Calculated properties

Calculations on the MoH(CO)2* fragmentation step giving MoH(CO)* + CO* on an Mo(110) slab with harmonic transition-state theory on optB88-vdW//rev-vdW-DF2 (remark: the same calculation in rev-vdW-DF2 missed its lab check on barriers) yield a log10 of the rate constant of the forward reaction in s⁻¹ at 200 °C of 8.2, a log10 of the rate constant of the forward reaction in s⁻¹ at 300 °C of 9.1, a log10 of the rate constant of the forward reaction in s⁻¹ at 400 °C of 9.7 and a 300 °C reverse rate constant per site at unit coverages, log10(k/s⁻¹) of 10.9.
Calculations on N-for-O substitution in the TiN(001)/a-SiO2/TiN(001) stack (excess O: 1.7 nm⁻²) (1.9 Å from the outermost atomic plane of the electrode at interface 1, coordinated by 2 Si and 1 Ti, 8.6×10¹³ cm⁻²) with HSE06 (remark: one site in one model; only its sign was checked against measurements) yield a shift in electron barrier height (positive if the EWF increases) of 0.24 eV.
With rev-vdW-DF2//r²SCAN+rVV10, we obtain for the ligand transfer F* + BCl3 → Cl* + BFCl2, which hands Cl to a top Sc atom (originally bonded to 5 F) on ScF3(100) at its fivefold site (1.62 nm² cell) (remark: not checked against measurements) a binding energy of the reactant on the surface before reaction (negative if bound) of -0.95 eV, a net reaction energy including product desorption, relative to the separated reactants of -0.42 eV, an energy of the adsorbed product state with respect to the separated reactants of -1.40 eV and a ΔE_des of the gaseous product of 0.98 eV.
With r²SCAN with HSE06 band edges, we obtain for W on C's site in 4H-SiC (P63mc) (on the 2b site with 4 Si neighbours at a mean 1.88 Å) (remark: such peaks were too low in GaN) a peak photon energy emitted if electron capture by the +2 charge state is radiative of 1.06 eV.
With r²SCAN on r²SCAN+rVV10 geometries, we obtain for a Si atom (in C3H9Si; bonded to 3 C, and to O of the surface) of the adsorbed product of the step O-H* + SiMe3(NMe2) → O-SiMe3* + HNMe2 on hydroxylated rutile SnO2(110), with 4.7 terminal OH and 4.7 bridging OH per nm² (adsorbate coverage of 0.78 per nm²) (remark: the product may have lower forms) a Bader charge on Si in the ground state of 2.90 e, a Bader charge on core-ionised Si, counting the hole's positive charge of 2.27 e and a ΔN_Bader of the adsorbate (core-hole state minus ground state, overestimates charge transfer) of 0.23.
Calculations on the ML BN/ML In2Te3 vdW heterostructure (In2Te3 in the polar α-In2Se3 phase) (√3×√3 on 1×1 cells, rotated by 30°, the polar layer strained to fit, as the polar layer's dipole switches from away from BN to toward it) with optB86b-vdW (remark: not checked against measurements) yield a change in areal energy density of 0.31 meV/Å^2, an ESP step change (top-side vacuum minus bottom-side vacuum) of 1.651 V, a shift in VB offset, BN VB top minus polar-layer VB top of -0.810 eV and a change in the site-averaged electrostatic potential difference (BN minus polar layer) of 0.802 V.
With r²SCAN + Landauer transport, we obtain for the asymmetric 52.2° grain boundary (3 -4 0)/(2 -11 10) (Σ75) in fluorite CoSi2 (remark: this method missed its lab check on pure metals' clean boundaries; a form of nearly equal energy has another resistance; may not be converged) a resistance-area product of 2.31 fΩ m², an average electron reflection coefficient, incident from the (3 -4 0) grain of 64.9 %, an average electron reflection coefficient, incident from the (2 -11 10) grain of 65.1 % and an area-normalised Landauer conductance, G/A of 0.2812 ×10¹⁵ S/m².
Calculations on Nb5Pd4P4 (I4/m) (crystal structure from r2SCAN) with LAK + Boltzmann transport with a constant mean free path (remark: the same calculation in r2SCAN missed its lab check) yield an ordinary RH at 295 K (H ∥ a, low-field limit, negative if electron-like) of 0.946 ×10⁻¹⁰ m³/C, a weak-field ordinary Hall constant at 295 K for a c-axis field (positive if hole-like) of 7.76 ×10⁻¹⁰ m³/C and a 295 K ordinary Hall coeff. (low field, avg. over directions, − for electrons, + for holes) of 3.22 ×10⁻¹⁰ m³/C.